{"formula": "GaIn2PAs2", "sg": "I-4m2", "xc": "r2SCAN", "mean electron effective mass [electron masses]": 0.04}